When CaB<sub>2</sub>SiO<sub>6</sub> in R-3, no. 148 (-1% isotropic strain within the (11-20) plane) is calculated with r²SCAN, the min. optical phonon freq. at Γ (imag. as negative) is 200.2 cm-1, the average ε<sub>∞</sub> is 2.979 and the polarization-averaged long-wavelength refractive index is 1.726.

When W2InGaO8 in Imm2 (at 1.5 GPa) is calculated with r²SCAN, the min. optical phonon freq. at Γ (imag. as negative) is 88.34 cm-1.

We ran PET-OMAD-S (machine-learned potential) on Rb<sub>2</sub>ZnGeTe<sub>4</sub> in I-42m, no. 121 and found that its min. optical phonon freq. at Γ (imag. as negative) is 42.54 cm-1.

We ran r2SCAN+D3(BJ) on As4Te4SeS in P2/m and found that its min. optical phonon freq. at Γ (imag. as negative) is 15.27 cm-1.

We ran GGA-PBEsol on Bi<sub>2</sub>Sb<sub>4</sub>O<sub>8</sub>Te in P-1, no. 2 and found that its min. optical phonon freq. at Γ (imag. as negative) is 52.40 cm-1, its average ε<sub>∞</sub> is 7.708 and its polarization-averaged long-wavelength refractive index is 2.776.

When Ag<sub>2</sub>GeTeO<sub>6</sub> in R3, no. 146 is calculated with HSE, the min. optical phonon freq. at Γ (imag. as negative) is 77.40 cm-1.

When Sn3PbSi2 in Imm2 (+2.4% biaxial strain in the (100) plane) is calculated with GGA-PBEsol, the min. optical phonon freq. at Γ (imag. as negative) is 30.20 cm-1.

We ran r²SCAN on In<sub>2</sub>AlGaSe<sub>6</sub> in P1, no. 1 and found that its min. optical phonon freq. at Γ (imag. as negative) is 46.92 cm-1, its average ε<sub>∞</sub> is 6.432 and its polarization-averaged long-wavelength refractive index is 2.536.

When MnCo2Sn in Fm-3m (+3% uniaxial strain along [110], other dimensions held) is calculated with GGA-PBEsol, the min. optical phonon freq. at Γ (imag. as negative) is 185.9 cm-1.

We ran GGA-PBEsol on cubic TiAl<sub>3</sub> (uniaxially strained by -0.5% along [110]) and found that its min. optical phonon freq. at Γ (imag. as negative) is 262.2 cm-1.

When γ'-MoC (12 GPa) is calculated with r²SCAN, the min. optical phonon freq. at Γ (imag. as negative) is 154.2 cm-1.

When GeCl<sub>3</sub> in R-3, no. 148 (at the lattice parameters of SiCl<sub>3</sub>) is calculated with rVV10, the min. optical phonon freq. at Γ (imag. as negative) is 42.15 cm-1.

When Rb<sub>4</sub>BeAs<sub>2</sub> in R-3m, no. 166 is calculated with GGA-PBEsol, the min. optical phonon freq. at Γ (imag. as negative) is 34.18 cm-1.

We ran PET-MAD-S 1.6 (machine-learned potential) on chalcopyrite AgGaS<sub>2</sub> (uniaxially strained by -1.5% along [001]) and found that its min. optical phonon freq. at Γ (imag. as negative) is 38.58 cm-1.

When InGaSe<sub>2</sub>I<sub>2</sub> in Cm, no. 8 (+0.75% isotropic strain within the (010) plane) is calculated with DFT-LDA, the min. optical phonon freq. at Γ (imag. as negative) is 24.51 cm-1.

When 1T-PdSe2 in P-3m1 (+2.25% shear strain between [0001] and [1-100]) is calculated with GGA-PBEsol, the min. optical phonon freq. at Γ (imag. as negative) is 111.9 cm-1.

When RbKPdBr<sub>4</sub> in Pmmm, no. 47 (1.5 GPa) is calculated with PET-MAD-S 1.6 (machine-learned potential), the min. optical phonon freq. at Γ (imag. as negative) is 65.77 cm-1.

When Bi<sub>3</sub>AsSe<sub>6</sub> in R3m, no. 160 (+1% isotropic strain within the (0001) plane) is calculated with r2SCAN+D3(BJ), the min. optical phonon freq. at Γ (imag. as negative) is -41.95 cm-1.

We ran r²SCAN on In2GaAlP4 in Pm (-3% uniaxial strain along [010]) and found that its min. optical phonon freq. at Γ (imag. as negative) is 54.22 cm-1.

We ran PET-OMAD-S (machine-learned potential) on Ta<sub>4</sub>Zr<sub>2</sub>C<sub>3</sub> in P3m1, no. 156 and found that its min. optical phonon freq. at Γ (imag. as negative) is 38.98 cm-1.

We ran GGA-PBEsol on RhPt<sub>2</sub>Si in C2/m, no. 12 and found that its min. optical phonon freq. at Γ (imag. as negative) is 61.50 cm-1, its electron-phonon coupling constant λ is 0.363 and its electronic MFP λ<sub>e</sub> (T = 300 K) is 3.872 nm.

When KRhO2 in R-3m is calculated with GGA-PBEsol, the min. optical phonon freq. at Γ (imag. as negative) is 139.1 cm-1, the mean phonon thermal conductivity κ<sub>ph</sub> at a temperature of 300 K is 35.90 W m-1 K-1, the lattice thermal conductivity perpendicular to the c axis at 300 K is 48.49 W m-1 K-1 and the average lattice thermal conductivity of the isotopically pure crystal at 300 K is 37.20 W m-1 K-1.

When Ba2CaSnTe4 in P2/m is calculated with GGA-PBEsol, the min. optical phonon freq. at Γ (imag. as negative) is 39.32 cm-1, the average ε<sub>∞</sub> is 8.790 and the polarization-averaged long-wavelength refractive index is 2.965.

We ran WC on Ga<sub>2</sub>AlN<sub>2</sub>P in Imm2, no. 44 and found that its min. optical phonon freq. at Γ (imag. as negative) is 146.7 cm-1.